Simulation summary

At the r²SCAN level, the rhombohedral SrZr<sub>4</sub>(AsO<sub>4</sub>)<sub>6</sub>(10-14) surface (R-3) (outermost layer O, subsurface Zr<sub>2</sub>O<sub>2</sub>, from the bulk band edges) shows an ionisation energy of 7.82 eV.
At the r²SCAN level, the (001) surface of Rb4Mg3H10 (Cmce) (ending in half a plane of H over Mg, from the bulk band edges) shows an ionisation energy of 5.14 eV.
According to HSE06, the (001) surface of Ni4Nb2O9 (Pbcn) (ending in half a plane of Ni over O, O, O, Nb, Ni, 3 O, Ni, Nb, O, O, O and 2 Ni, from the bulk band edges) has an ionisation energy of 5.51 eV.
At the r2SCAN+rVV10 level, the (100) surface of RbBaPS4 (Pnma) (ending in RbS2 over Ba, from the bulk band edges) shows an ionisation energy of 4.86 eV.
At the r²SCAN level, the (111) facet of elpasolite BiNaCs₂F₆ (Fm3̄m, #225) (terminated by a half layer of Na over CsF₃, from the bulk band edges) shows an ionisation energy of 5.31 eV.
According to r2SCAN+rVV10, the monoclinic BaLaBi<sub>2</sub>S<sub>6</sub>(011) surface (P2<sub>1</sub>/c) (outermost layer S, subsurface S, from the bulk band edges) has an ionisation energy of 4.95 eV.
At the r2SCAN+rVV10 level, the cubic Ba<sub>4</sub>O<sub>3</sub>(100) surface (P-43m) (outermost layer a half layer of O, subsurface 2 Ba, from the bulk band edges) shows an ionisation energy of 2.58 eV.
According to r²SCAN, the orthorhombic ZnScInS<sub>4</sub>(011) surface (Imma) (outermost layer a half layer of In, subsurface Zn, from the bulk band edges) has an ionisation energy of 5.55 eV.
At the r²SCAN level, the monoclinic Sr<sub>2</sub>LaSbO<sub>6</sub>(10-1) surface (P2<sub>1</sub>/c) (outermost layer O, subsurface O and O, from the bulk band edges) shows an ionisation energy of 5.64 eV.
At the HSE06 level, the (010) surface of LaBN2 (P-1) (ending in N over B, from the bulk band edges) shows an ionisation energy of 5.57 eV.
At the r2SCAN+U level, the monoclinic Co<sub>2</sub>V<sub>2</sub>O<sub>5</sub>(SeO<sub>3</sub>)<sub>2</sub>(001) surface (P2<sub>1</sub>/m) (outermost layer 2 O, subsurface Se, from the bulk band edges) shows an ionisation energy of 6.10 eV.
At the r²SCAN level, the trigonal MgZn<sub>4</sub>S<sub>5</sub>(10-10) surface (P3m1) (outermost layer Zn<sub>5</sub>S<sub>5</sub>, subsurface Mg<sub>2</sub>Zn<sub>3</sub>S<sub>5</sub>, from the bulk band edges) shows an ionisation energy of 6.50 eV.
According to HSE06, the cubic DyPtSb(100) surface (F-43m) (outermost layer DySb, subsurface Pt, from the bulk band edges) (remark: 4f levels left out) has an ionisation energy of 3.42 eV.
At the HSE06 level, the monoclinic Cu<sub>2</sub>CdGeTeSe<sub>3</sub>(001) surface (Cm) (outermost layer a half layer of Cu, subsurface 2 Se, from the bulk band edges) shows an ionisation energy of 5.31 eV.
At the r2SCAN+rVV10 level, the (10-1) surface of C10H14N2O8P2Zn2 (P21/c) (ending in H over O (out of HO2), 2 H, half a plane of H and HO2, from the bulk band edges) shows an ionisation energy of 6.44 eV.
According to HSE06, the (103) surface of CuGaAl4Se8 (P-42m) (ending in 2 Se over 2 Al, from the bulk band edges) has an ionisation energy of 6.19 eV.
At the HSE06 level, the monoclinic CuGaSeS(010) surface (Cc) (outermost layer GaSeS, subsurface Cu, from the bulk band edges) shows an ionisation energy of 5.77 eV.
According to HSE06, the orthorhombic BaYAgSe<sub>3</sub>(130) surface (Cmcm) (outermost layer Ag, subsurface BaSe, from the bulk band edges) has an ionisation energy of 4.61 eV.
According to r²SCAN, the (001) surface of GaAl7N8 (Cm) (ending in GaAlN2 over Al2N2, from the bulk band edges) has an ionisation energy of 6.24 eV.
According to r²SCAN, the orthorhombic BaCaGa<sub>4</sub>O<sub>8</sub>(110) surface (Imm2) (outermost layer O, subsurface GaO, from the bulk band edges) has an ionisation energy of 7.30 eV.
According to r²SCAN, the 15R-SiC(11-20) surface (outermost layer SiC, subsurface SiC, from the bulk band edges) has an ionisation energy of 6.10 eV. When SiC (cubic, F-43m) is measured, the ionisation energy is 7 eV (photoemission threshold).
At the HSE06 level, the cubic Ca<sub>6</sub>GeO<sub>8</sub>(100) surface (Fm-3m) (outermost layer Ca<sub>2</sub>GeO<sub>4</sub>, subsurface O, from the bulk band edges) shows an ionisation energy of 5.71 eV.
According to HSE06, the orthorhombic CaRuO<sub>4</sub>(001) surface (Pbcn) (outermost layer O, subsurface O and CaRu, from the bulk band edges) has an ionisation energy of 7.40 eV.
At the HSE06 level, the orthorhombic Ca<sub>3</sub>VN<sub>3</sub>(110) surface (Cmcm) (outermost layer Ca, subsurface N and Ca, from the bulk band edges) shows an ionisation energy of 2.57 eV.
According to r²SCAN, the orthorhombic Sr<sub>2</sub>BN<sub>2</sub>Cl(201) surface (Pnma) (outermost layer Cl, subsurface Sr, from the bulk band edges) has an ionisation energy of 3.74 eV.
At the r²SCAN level, the orthorhombic Ga<sub>2</sub>GeO<sub>5</sub>(110) surface (Pnnm) (outermost layer 2 O, subsurface a half layer of Ga<sub>2</sub>Ge<sub>2</sub>O<sub>2</sub> and O, from the bulk band edges) shows an ionisation energy of 9.32 eV.
At the HSE06 level, the (010) surface of AgHfF5 (Immm) (ending in F over AgHfF3, from the bulk band edges) shows an ionisation energy of 8.47 eV.
According to HSE06, the cubic Cs<sub>2</sub>NaYCl<sub>6</sub>(100) surface (Fm-3m) (outermost layer a half layer of Cs<sub>2</sub>Cl<sub>2</sub>, subsurface NaYCl<sub>4</sub>, from the bulk band edges) has an ionisation energy of 7.06 eV.
At the HSE06 level, the hexagonal Ba<sub>5</sub>Bi<sub>3</sub>(10-11) surface (P6<sub>3</sub>/mcm) (outermost layer a half layer of Ba, subsurface Bi, Ba, BaBi, Ba, Bi, 2 Ba and Bi, from the bulk band edges) shows an ionisation energy of 2.80 eV.
At the HSE06 level, the O3-NaCrO<sub>2</sub>(10-11) surface (R-3m) (outermost layer a half layer of Na, subsurface O, from the bulk band edges) shows an ionisation energy of 4.61 eV.
According to r²SCAN, the rhombohedral Ag<sub>3</sub>CuO<sub>2</sub>(10-11) surface (R-3m) (outermost layer a half layer of Ag, subsurface O, from the bulk band edges) has an ionisation energy of 5.59 eV.
At the r²SCAN level, the monoclinic SrMgB<sub>2</sub>O<sub>5</sub>(10-1) surface (P2<sub>1</sub>/c) (outermost layer O, subsurface a half layer of B<sub>4</sub>O<sub>4</sub>, O, O and Mg, from the bulk band edges) shows an ionisation energy of 7.10 eV.